First-principles data

| compound | space group | case | functional | remark | result |
|---|---|---|---|---|---|
| Gd4O9Sr3 | R3 | - | DFT (r2SCAN) | - | wavenumber shift per unit pressure of the highest-lying mode 6.6 cm-1/GPa; mode Grüneisen parameter γ of the highest optical phonon 1.18; minimum mode Grüneisen parameter γ_min (ω ≥ 50 cm-1) 0.89; bulk modulus B 113 GPa |
| Al4IrPt3Sr2 | P-4m2 | - | DFT (r2SCAN) | - | plasma frequency 4.0 eV; Fermi-surface rms of the electron group velocity 0.54 ×10⁶ m/s; ω_log 13 meV; coupling-weighted RMS phonon energy 20 meV; product λ⟨ω²⟩ of electron-phonon coupling strength and mean-square phonon energy 140 meV²; phonon energy at which the cumulative electron-phonon coupling λ(ω) reaches half its total 11 meV |
| ordered In0.25Ga0.75N | Cm | - | DFT (r2SCAN) | - | mean force-constant self-term for In 304 N/m; mean force-constant self-term for Ga 271 N/m; mean force-constant self-term for N 281 N/m |
| HfOS | P213 | at T = 600 K | DFT (r2SCAN) | - | lattice thermal conductivity κ_L 4.3 W/(m K); isotope-pure lattice thermal conductivity (LTC) 4.3 W/(m K); lattice thermal conductivity at a crystallite size of 100 nm 3.2 W/(m K); lattice thermal diffusivity 1.7 mm²/s; constant-volume heat capacity 2.57 MJ/(m³ K); heat-capacity-weighted relative anharmonic linewidth (% of phonon frequency) 1.8 |
| AuInO2 | R-3m | - | r2SCAN + SOC | The undoped crystal's own electrons and holes change the coefficient by 10 μV/K or more up to 10¹⁸ per cm³ at 300 K, up to 10²⁰ at 600 K and up to 10²⁰ at 900 K, and the second set's often at heavier doping and lower temperature too. Those values hang on the gap, and on giving electrons and holes the same relaxation time. r2SCAN usually makes a gap too narrow. HSE06 gives these bands a gap of 0.95 eV | intrinsic electron or hole concentration at 300 K 6.7e+17 cm⁻³; intrinsic electron or hole concentration at 600 K 1.4e+19 cm⁻³; intrinsic electron or hole concentration at 900 K 4.9e+19 cm⁻³ |
| ordered Hg0.5Cd0.5Te | Cm | - | r2SCAN+rVV10 and r2SCAN | - | longitudinal e_max 0.11 C/m²; maximum d_33 over all directions 2.9 pC/N; highest shear-mode piezoelectric charge coefficient 5.0 pC/N; absolute hydrostatic piezoelectric constant d_h 0.0 pC/N; largest longitudinal piezoelectric voltage constant 19.5 mV m/N; highest electromechanical coupling constant K² (thickness mode) 0.1 % |
| Cu3S3SeV | R3m | - | DFT (r2SCAN) | - | constant-volume specific heat (Cv, 298 K) 0.428 J g⁻¹ K⁻¹ |
| Sn3(PO4)F3 | R3 | - | DFT (r2SCAN) | - | energy above hull (E_hull) 0.0 meV atom⁻¹; atomisation energy per atom 4.64 eV atom⁻¹; mass per unit volume 4.41 g/cm³; DFT+SOC formation energy -2.161 eV atom⁻¹ |
| ordered W0.875Mo0.125Se2 | P-6m2 | - | DFT (r2SCAN) | - | fixed-lattice el-ph contribution to dE_g/dT at 300 K -0.19 meV/K; electron-phonon zero-point renormalization of the band gap (fixed lattice) -27 meV; constant-volume vibrational band-gap renormalisation at 300 K -65 meV |
| HfNi4Sb4Ti2 | I-42m | conduction electrons | HSE06 + SOC | - | Seebeck coefficient S at T = 600 K and doping concentration 1e+18 cm⁻³ -646 uV/K; Seebeck coefficient S at T = 600 K and doping concentration 1e+19 cm⁻³ -452 uV/K; Seebeck coefficient S at T = 600 K and doping concentration 1e+20 cm⁻³ -260 uV/K; Seebeck coefficient S at T = 600 K and doping concentration 1e+21 cm⁻³ -101 uV/K |
| CuO6RuSr2 | C2/m | - | DFT (r2SCAN) | without LO-TO splitting | maximum zone-center phonon frequency (no LO-TO splitting) 667 cm^-1 |
| TiW | P21/m | - | DFT (r2SCAN) | - | vibrational free energy F_vib at T = 50 K 32 meV atom⁻¹; vibrational free energy F_vib at T = 100 K 29 meV atom⁻¹; vibrational free energy F_vib at T = 200 K 11 meV atom⁻¹; vibrational free energy F_vib at T = 298 K -17 meV atom⁻¹; vibrational free energy F_vib at T = 600 K -147 meV atom⁻¹; vibrational free energy F_vib at T = 1000 K -378 meV atom⁻¹ |